Crystal & Case & Functional & Remark & Result \\
\hline
Mo(110), with half a layer of O in threefold hollows (2×1) & C atom (in C6H13S; bonded to 2 H and 2 C; C-C 1.52 to 1.53 Å) of reacted HexSH (split into C6H13S (on Mo) and H (on Mo)), coverage 0.89 per nm² & r2SCAN ΔSCF on r2SCAN+rVV10 geometries & its lab check passed, but had no case like this; other products may be lower & C 1s core-electron binding energy (CEBE) from EF on a scale anchored to one measured line 284.96 eV \\
gaseous ethylbenzene (PhEt) & C atom (bonded to H and 2 C; the highest in binding energy of 3 such; one of 2 alike), single molecule in vacuum & PBEsol ΔSCF on r2SCAN+rVV10 geometries & - & vacuum-referenced C 1s core-level binding energy calibrated against one experimental peak 290.19 eV; C 1s core-level shift with respect to C bound to 4 H atoms in gaseous CH₄ -0.65 eV \\
clean Rh(111) & C atom (in CO; bonded to O, and to 3 Rh of the surface) of reacted Co(CO)3(NO) (split into C2CoNO3 (on Rh) and CO (on Rh)), surface coverage 1.01 nm⁻² & r2SCAN ΔSCF on r2SCAN+rVV10 geometries & its lab check passed, but had no case like this; other products may be lower & C 1s core-electron binding energy (CEBE) from EF on a scale anchored to one measured line 285.25 eV \\
(101) surface of α-cristobalite SiO₂ with a single-silanol density of 4.9 nm⁻² & C atom (in C7H10HfN; bonded to 3 H and N) of the adsorbed product of the step O-Hf(C5H5)(NMe2)2* → O-Hf(C5H5)(NMeCH2)* + HNMe2 (earlier: HfCp(NMe2)3 binds at O-H and loses NMe2 as HNMe2), surface coverage 0.61 nm⁻² & r2SCAN ΔSCF on r2SCAN+rVV10 geometries & its lab check passed, but had no case like this; the product may have lower forms & C 1s core-level binding energy (CLBE, from the surface's pre-adsorption vacuum level, aligned to one measured peak) 290.41 eV \\
Ru(0001) surface with a 1/4 ML p(2×2) oxygen adlayer in hcp hollow sites & C atom (bonded to 3 H and N; one of 8 alike) of intact adsorbed Ti(NMe2)4, surface coverage 0.99 nm⁻² & r2SCAN ΔSCF on r2SCAN+rVV10 geometries & its lab check passed, but had no case like this & C 1s core-electron binding energy (CEBE) from EF on a scale anchored to one measured line 285.23 eV \\
hydroxylated monoclinic HfO₂(-111) surface (2.3 terminal OH/nm², 2.3 bridging OH/nm²) & C atom (bonded to 2 H and 2 C; 2.4 Å above the adsorbate-free surface's top heavy atom; one of 3 alike) of intact adsorbed HexSH, surface coverage 0.76 nm⁻² & r2SCAN ΔSCF on r2SCAN+rVV10 geometries & its lab check passed, but had no case like this & C 1s core-level binding energy (CLBE, from the surface's pre-adsorption vacuum level, aligned to one measured peak) 289.86 eV \\
gaseous triethylamine (NEt3) & C atom (bonded to 2 H, N and C; one of 3 alike), single molecule in vacuum & r2SCAN ΔSCF on r2SCAN+rVV10 geometries & - & vacuum-referenced C 1s core-level binding energy calibrated against one experimental peak 291.05 eV; C 1s core-level shift with respect to C bound to 4 H atoms in gaseous CH₄ 0.21 eV; C 1s CLS in the initial-state approximation, relative to C bonded to 4 H in an isolated CH₄ molecule 1.09 eV; C 1s final-state shift (screening part only) vs. C bonded to 4 H in CH₄(g) -0.88 eV \\
clean Ir(111) & C atom (bonded to 3 C and Pt) of intact adsorbed Pt(MeCp)Me3, surface coverage 0.98 nm⁻² & r2SCAN ΔSCF on r2SCAN+rVV10 geometries & its lab check passed, but had no case like this & C 1s core-electron binding energy (CEBE) from EF on a scale anchored to one measured line 284.53 eV \\